tetragonal Pd$_2$InO$_4$ [I4$_1$/a] / r²SCAN / Im ε$_{inter}$ at ħω = 0.5 eV 2.1 / Im ε$_{inter}$ at ħω = 0.75 eV 2.1 / Im ε$_{inter}$ at ħω = 1 eV 2.5 / Im ε$_{inter}$ at ħω = 1.25 eV 3.0 / Im ε$_{inter}$ at ħω = 1.5 eV 3.4 / Im ε$_{inter}$ at ħω = 2 eV 2.9
Hf4NbC4 [I4/m] / r²SCAN / magnitude of C$_Q$(Nb) 158 MHz / highest nuclear quadrupole resonance frequency of niobium 26.4 MHz / V$_{zz}$(C) -0.93 ×10²¹ V/m² / η of the EFG at C 0.17
CoBO3 [P-1] / r²SCAN+U / nearest-neighbour B–O distance 1.36 angstrom / nearest-neighbour Co–O distance 1.76 angstrom
NaLiAg2Cl4 [Pmn21] / r²SCAN+rVV10 / m*$_h$,a 0.41 m_e / m$_h$* along c 1.5 m_e / effective hole mass parallel to b 1.5 m_e
monoclinic SrZn$_2$Ge$_2$ [C2/m] / r²SCAN / real permittivity ε′ at 633 nm 6.8 / imaginary part of the dielectric function at 633 nm 28
Cs3NpBr6 [P21/c] / r²SCAN+rVV10 / Np magnetic moment 3.76 μB
rhombohedral PbTiF$_6$ [R-3m] / HSE / theoretical electronic band gap 6.01 eV
monoclinic RbCaCdCl$_5$ [C2/c] / r²SCAN + SOC / valence-band spin-splitting energy 0.00 meV / valence-band spin-splitting strength α$_v$ 0.00 eV Å / spin splitting of the conduction band 0.00 meV / conduction-band spin-splitting coefficient α 0.00 eV Å